{"compound": "orthorhombic MoTa5N6", "space_group": "Imm2", "method": "PET-MAD-S 1.6 (machine-learned potential)", "remark": "without LO-TO splitting", "top optical phonon [cm⁻¹]": 763}
{"compound": "WPtAu", "space_group": "P4/nmm", "method": "EAM (force field)", "remark": "doubtful: it relaxed to a cell whose proportions differ from the given one's by over 8%", "volume [Å³ per atom]": 16.5}
{"compound": "PtIr2CuAl4", "space_group": "P4mm", "method": "PBEsol", "lowest optical phonon at the zone centre (negative if imaginary) [cm⁻¹]": 65.89, "resistivity from phonons at 300 K (in the basal plane) [μΩ cm]": 16.45, "resistivity from phonons at 300 K (along c) [μΩ cm]": 22.53, "electron-phonon coupling constant λ": 0.379, "electrons' mean free path at 300 K [nm]": 17.36}
{"compound": "rhombohedral Al2Ga5P3Sb4", "space_group": "R3m", "system": "+1.5% biaxial strain in the (0001) plane", "method": "r2SCAN", "energy relative to the unstrained cell [meV/atom]": 4.925, "mean in-plane stress, positive in tension [GPa]": 2.038}
{"compound": "monoclinic PtHf2Se3Te3", "space_group": "Cm", "system": "-3% uniaxial strain along [010], other dimensions held", "method": "rVV10", "lowest optical phonon at the zone centre (negative if imaginary) [cm⁻¹]": 42.80}
{"compound": "tetragonal ZnRu2Y3", "space_group": "P4/mmm", "method": "r2SCAN", "resistivity at 300 K [μΩ cm]": 17.1}
{"compound": "Hg2SeS", "space_group": "C2/m", "method": "TASK", "mean electron mass [electron masses]": 0.35}
{"compound": "tetragonal CuYS2", "space_group": "P-421m", "method": "optB88-vdW", "energy of formation [eV per atom]": -1.60}
{"compound": "BN", "space_group": "P-6m2", "system": "+1.5% uniaxial strain along [0001]", "method": "vdW-DF-cx", "lowest optical phonon at the zone centre (negative if imaginary) [cm⁻¹]": 65.65}
{"compound": "hexagonal yttrium orthoaluminate", "space_group": "P63cm", "experiment": "YAlO3 (orthorhombic, Pnma): density 5.35 g/cm³ (single crystal, undoped)", "method": "r2SCAN", "density [g/cm³]": 4.665, "mean distance to the nearest neighbour [Å]": 1.931, "lattice constant a [Å]": 5.934, "lattice constant c [Å]": 11.48, "mean distance from Al to its 5 nearest neighbours [Å]": 1.915}
{"compound": "Pb4SnSe5", "space_group": "R-3m", "method": "HSE06", "lattice constant a [Å]": 4.342, "lattice constant c [Å]": 53.20, "density [g/cm³]": 7.699, "mean distance to the nearest neighbour [Å]": 3.064}
{"compound": "cubic AlCuIrNb", "space_group": "F-43m", "method": "LDA", "volume [Å³ per atom]": 14.1}